B3LYP-D4/C-PCM with no outer waters gives aqueous [Ge(C3H4O3)(OH)3]⁻ (trigonal bipyramidal, singlet, ligand bound by 1 alcohol O and 1 carboxyl O; ligand, in any protonation state: L-lactate) a bond length from Ge to the ligand's alcohol O of 1.821 Å, a bond length from Ge to the ligand's carboxyl O of 2.025 Å, a shortest bond length from Ge to hydroxide of 1.804 Å and a longest bond length from Ge to hydroxide of 1.840 Å.